MgSiSe3 in R-3 by N12-SX -> calculated lowest direct band-gap energy E<sub>dir</sub> 1.944 eV